Calculated properties

At the DFT (r2SCAN) level, NiPt2 (space group Pnma) shows a resistivity–mean free path product along the worst axis of 11.6 ×10⁻¹⁶ Ω m² and a transport spin polarization of 17 %.